First-principles data

Crystal & Space group & System & Method & B$_0$ [GPa] \\
\hline
Cs4Au2PBi & Amm2 & - & MACE-MPA-0 (machine-learned potential) & 13 \\
ZnScAlSe2Te2 & No. 5 & - & PET-MAD-S 1.6 (machine-learned potential) & 32 \\
hexagonal BCOs$_2$ & P$\bar{6}$m2 & - & SevenNet-l3i5 (machine-learned potential) & 372 \\
monoclinic Li$_3$MgRh$_4$Zn$_4$ & Cm & - & PBEsol & 113 \\
trigonal AsCdKNaSbZn & P3m1 & - & PET-OMAD-S (machine-learned potential) & 29 \\
Cu2MgSiTe4 & Amm2 & - & SevenNet-l3i5 (machine-learned potential) & 41 \\
tetragonal GaKPbS$_4$ & I$\bar{4}$ & - & PBEsol+D3(BJ) & 19 \\
tetragonal HfPdSc$_2$ & P4/mmm & - & MACE-MPA-0 (machine-learned potential) & 89 \\
tetragonal Ag$_2$LaY$_3$ & P4/mmm & - & HSE06 & 46 \\
hexagonal Al$_2$Bi$_2$Ca & P6$_3$/mmc & keeping the CaIn$_2$Bi$_2$ lattice & PBEsol & 24 \\
tetragonal BaNPt & P4$_2$/mmc & - & SevenNet-l3i5 (machine-learned potential) & 90 \\
monoclinic AgCu$_2$Ni & P2/m & - & PBEsol & 163 \\
PbSi4O9 & C2 & - & HSE06 & 145 \\
monoclinic C$_6$H$_{21}$GaN$_3$P & Cc & - & PET-OMAD-S+D3(BJ) (machine-learned potential) & 7 \\
monoclinic Cs$_3$KO$_8$ & C2 & - & SevenNet-l3i5 (machine-learned potential) & 15 \\
tetragonal O$_2$Rb$_5$RhSe & P4/mmm & - & SevenNet-l3i5+D3(BJ) (machine-learned potential) & 23 \\